First-principles data

* metathesis reaction NiCl₂ + Si₂H₆ → NiHCl + SiH₃SiH₂Cl in the gas phase: PBE0-D3(BJ)//ωB97X-D3(BJ) (remark: not checked against measurements) enthalpy of reaction at 298 K 59.9 kJ mol⁻¹
* gas-phase silylation Ni(acac)2 + SiH4 → Ni(SiH3)(acac) + Hacac, Hacac: acetylacetone (enol), acac: acetylacetonate: PW6B95-D3(BJ)//ωB97X-D3(BJ) (remark: not checked against measurements; a ground state's spin is unsure) enthalpy of reaction at 298 K 146.7 kJ mol⁻¹